First-principles data

formula  space group  case  theory  remark  result
Ru  Fm-3m  fully relaxed (110)[1-10] shear deformation  DFT (r2SCAN)  past the first instability in r2SCAN  true shear stress (at 29.8% shear strain) 27.7 GPa; true shear stress (at 31.5% shear strain) 24.3 GPa
MgAl2O4  Fd-3m  spinel structure, in shear on (111) along [-1-12], other stresses relaxed  DFT (PBEsol)  -  true shear stress (at 21% shear strain) 16.7 GPa
PtAl2  Fm-3m  fluorite phase, (110)[1-10] shear deformation with the remaining strain components free to relax  DFT (PBEsol)  past the first instability in r2SCAN  true shear stress (at 14% shear strain) 4.88 GPa; true shear stress (at 17.5% shear strain) 5.95 GPa; true shear stress (at 21% shear strain) 7.23 GPa; true shear stress (at 24.5% shear strain) 8.67 GPa; true shear stress (at 28% shear strain) 10.4 GPa; true shear stress (at 31.5% shear strain) 12.3 GPa
Ge  Fd-3m  ordered alloy with Al substituting for 1 of 16 Ge atoms, electrically neutral F-43m cell of Ge15Al, shear loading along [11-2] on (111), fully relaxed apart from the imposed shear  RPBE  -  true shear stress (at 1.4% shear strain) 0.39 GPa; true shear stress (at 3.5% shear strain) 0.98 GPa; true shear stress (at 7% shear strain) 1.90 GPa; true shear stress (at 10.5% shear strain) 2.78 GPa; true shear stress (at 14% shear strain) 3.53 GPa; true shear stress (at 17.5% shear strain) 4.14 GPa
CoSn  P6/mmm  CoSn-type, (0001)[-12-10] shear, other stress components relaxed  RPBE  -  true shear stress (at 21% shear strain) 9.83 GPa; true shear stress (at 24.5% shear strain) 10.1 GPa; true shear stress (at 28% shear strain) 10.2 GPa; true shear stress (at 31.5% shear strain) 10.0 GPa; true shear stress (at 35% shear strain) 9.70 GPa
Zr  P63/mmc  fully relaxed (0001)[2-1-10] shear deformation  DFT (PBEsol)  -  true shear stress (at 1.4% shear strain) 0.31 GPa; true shear stress (at 3.5% shear strain) 0.77 GPa; true shear stress (at 7% shear strain) 1.53 GPa; true shear stress (at 10.5% shear strain) 2.10 GPa; true shear stress (at 12.2% shear strain) 2.27 GPa; true shear stress (at 14% shear strain) 2.36 GPa
CoAl  Pm-3m  sheared along [001] on (110) with all other stress components relaxed to a constant 2 GPa hydrostatic tension, stress and strain in excess of their hydrostatic values  DFT (PBEsol)  -  true shear stress (at 21% shear strain) 21.1 GPa; true shear stress (at 24.5% shear strain) 21.9 GPa; true shear stress (at 28% shear strain) 22.0 GPa; true shear stress (at 31.5% shear strain) 21.5 GPa
NaCl  Fm-3m  fully relaxed (111)[11-2] shear deformation  DFT (r2SCAN)  -  true shear stress (at 1.4% shear strain) 0.28 GPa; true shear stress (at 3.5% shear strain) 0.70 GPa; true shear stress (at 7% shear strain) 1.39 GPa; true shear stress (at 10.5% shear strain) 2.07 GPa; true shear stress (at 14% shear strain) 2.71 GPa; true shear stress (at 17.5% shear strain) 3.29 GPa
CuAl2  I4/mcm  C16 structure, (110)[1-11] shear, all other stress components relaxed  DFT (PBEsol)  -  true shear stress (at 1.4% shear strain) 0.74 GPa; true shear stress (at 3.5% shear strain) 1.71 GPa; true shear stress (at 7% shear strain) 3.25 GPa; true shear stress (at 10.5% shear strain) 4.32 GPa; true shear stress (at 14% shear strain) 5.77 GPa; true shear stress (at 17.5% shear strain) 6.78 GPa
Ni2Si  Pnma  Co2Si-type, b < a < c, (101)[010] shear, all other stress components relaxed  DFT (PBEsol)  -  true shear stress (at 17.5% shear strain) 8.44 GPa; true shear stress (at 21% shear strain) 8.05 GPa